Computed values

Compound, Case, Theory, Remark, Result
bare TiN(100), "bis(ethylcyclopentadienyl)ruthenium adsorbed on a full inhibitor layer of acetone (bound by acetone → C3H5O* + ½ H2; 3.4 per nm²), less one molecule per cell,, 1.78 nm² cell, gas at 10 Pa", transition-state theory on optB88-vdW//r2SCAN+rVV10, not checked against measurements; with estimated vibrations, "base-10 logarithm of the equilibrium fractional coverage of the intact adsorbate at 250 °C, without reactions -2.5"
bare tetragonal W2N(001) in the β-Mo2N structure, "bis(ethylcyclopentadienyl)ruthenium adsorbed, 1.46 nm² supercell, gas pressure 10 Pa", transition-state theory on r2SCAN+rVV10, not checked against measurements; crowded by its periodic images; the adsorbed molecule has a nearly broken bond; the slab has a lower form, "base-10 logarithm of the equilibrium fractional coverage of the intact adsorbate at 250 °C, without reactions 0.0"
"bare cubic TaN(100), distorted", "bis(ethylbenzene)molybdenum adsorbed, 1.54 nm² supercell, gas pressure 10 Pa", transition-state theory on r2SCAN+rVV10, not checked against measurements; a structure isn't fully relaxed; the adsorbed molecule has a nearly broken bond; the ideal slab's distortion is peculiar to this cell, "base-10 logarithm of the equilibrium fractional coverage of the intact adsorbate at 250 °C, without reactions -0.1"
amorphous MoO3 with 4.1 OH per nm² (a model of molybdenum's native oxide), "MoCl5 adsorbed on a full inhibitor layer of pyridine (bound by pyridine → C5H4N* + H*; 2.0 per nm²), less one molecule per cell,, 1.46 nm² cell, gas at 10 Pa", transition-state theory on r2SCAN+rVV10, not checked against measurements; its electronic state is in doubt; one patch of a glass that a learned potential made; with estimated vibrations, "base-10 logarithm of the equilibrium fractional coverage of the intact adsorbate at 400 °C, without reactions -0.2"
a-HfO2 with an OH site density of 6.7 sites/nm², "trimethylindium adsorbed on a full inhibitor layer of butanethiol (bound by BuSH + OH* → C4H9S* + H2O; 3.3 per nm²), 1.19 nm² supercell, gas pressure 10 Pa", transition-state theory on optB88-vdW//r2SCAN+rVV10, not checked against measurements; one patch of a glass that a learned potential made; with estimated vibrations, "base-10 logarithm of the equilibrium fractional coverage of the intact adsorbate at 250 °C, without reactions -5.5"
amorphous InGaZnO4 with 6.9 OH per nm², "MoOCl4 adsorbed, 1.16 nm² cell, gas at 10 Pa", transition-state theory on optB88-vdW//r2SCAN+rVV10, not checked against measurements; includes a rearrangement of the surface; one patch of a glass that a learned potential made; the adsorbed molecule has a nearly broken bond; the slab has a lower form, "base-10 logarithm of the equilibrium fractional coverage of the intact adsorbate at 250 °C, without reactions 0.0"
β-Si3N4(0001) with 6.0 Si-H/nm² and 6.0 NH/nm², "tricarbonyl(2,3-dimethylbutadiene)ruthenium adsorbed, 1.50 nm² supercell, gas pressure 10 Pa", transition-state theory on ωB97M-V//r2SCAN+rVV10, not checked against measurements, "base-10 logarithm of the equilibrium fractional coverage of the intact adsorbate at 250 °C, without reactions -8.2"
clean molybdenum (110) surface, "H2 adsorbed on a full inhibitor layer of 2,2,6,6-tetramethyl-3,5-heptanedione (enol) (bound by Hthd → C11H19O2* + ½ H2; 1.3 per nm²), 1.54 nm² supercell, gas pressure 10 Pa", transition-state theory on rev-vdW-DF2//r2SCAN+rVV10, r2SCAN+rVV10 missed its lab check on layers' densities and losses; a bond of the adsorbed molecule is much longer than in the gas, "base-10 logarithm of the equilibrium fractional coverage of the intact adsorbate at 250 °C, without reactions -6.2"
"hydroxylated wurtzite ZnO(0001), with 5.6 bridging OH per nm²", "HfCl4 adsorbed on a full inhibitor layer of butanethiol (bound by BuSH + OH* → C4H9S* + H2O; 5.5 per nm²), less one molecule per cell,, 1.44 nm² cell, gas at 10 Pa", transition-state theory on r2SCAN+rVV10, not checked against measurements; the polar slab has an unscreened field; with estimated vibrations, "base-10 logarithm of the equilibrium fractional coverage of the intact adsorbate at 250 °C, without reactions -5.9"
bare Ru(0001), "bis(1-dimethylamino-2-propoxo)nickel adsorbed, 1.57 nm² cell, gas at 10 Pa", transition-state theory on r2SCAN+rVV10, the adsorbed molecule has a nearly broken bond, "base-10 logarithm of the equilibrium fractional coverage of the intact adsorbate at 250 °C, without reactions 0.0"
a-SiO2 with an OH site density of 4.1 sites/nm², "MoO2Cl2 adsorbed on a full inhibitor layer of phenol (bound by phenol + OH* → C6H5O* + H2O; 4.1 per nm²), 1.45 nm² supercell, gas pressure 10 Pa", transition-state theory on rev-vdW-DF2//r2SCAN+rVV10, not checked against measurements; one patch of a glass that a learned potential made; the slab has a lower form; with estimated vibrations, "base-10 logarithm of the equilibrium fractional coverage of the intact adsorbate at 400 °C, without reactions -10.5"
a-Al2O3 with an OH site density of 7.2 sites/nm², "GaCl3 adsorbed on a full inhibitor layer of aniline (bound by aniline + OH* → C6H6N* + H2O; 4.5 per nm²), 1.11 nm² supercell, gas pressure 10 Pa", transition-state theory on rev-vdW-DF2//r2SCAN+rVV10, not checked against measurements; one patch of a glass that a learned potential made; the slab has a lower form; with estimated vibrations, "base-10 logarithm of the equilibrium fractional coverage of the intact adsorbate at 250 °C, without reactions -10.9"